Computed values

orthorhombic ordered In0.5Ga0.5As0.5Sb0.5 in I212121
functional: HSE
calculated minimum direct energy gap: 0.309 eV

NiGa2O4 in P-3m1
functional: rVV10
near-Fermi-level density of states (DOS, window half-width ≈ 0.2 eV): 0.167 states/eV per atom
spin polarisation in the vicinity of the Fermi level: 83.44 %
shear modulus (VRH average): 47.77 GPa
Young's modulus (Voigt–Reuss–Hill average): 124.5 GPa
elastic stiffness coefficient c11: 243.3 GPa
elastic stiffness coefficient c12: 112.8 GPa

orthorhombic Hf2Pb in Cmcm, cell parameters taken from Ti2Pb
functional: SG4
near-Fermi-level density of states (DOS, window half-width ≈ 0.2 eV): 0.644 states/eV per atom

tetragonal AsNbZr in I4/mmm
functional: PET-OMAD-S (machine-learned potential)
mean atomic volume: 18 Å³ per atom

hcp Au in P63/mmc, +1% uniaxial strain along [11-20]
functional: HSE
near-Fermi-level density of states (DOS, window half-width ≈ 0.2 eV): 0.260 states/eV per atom
avg. Fermi velocity v_F: 14.36 10⁵ m/s

Li2TlBiO4 in I-42m
functional: r2SCAN+D4
formation energy: -1.4 eV per atom

trigonal CdMg2O3 in P3m1
functional: r2SCAN+D3(BJ)
calculated VBM–CBM gap: 1.5 eV

Hg4SSeTe2 in R3m, on the lattice of Cd4SSeTe2
functional: GGA-PBEsol
remark: without LO-TO splitting
highest optical phonon frequency at Γ: 241 cm^-1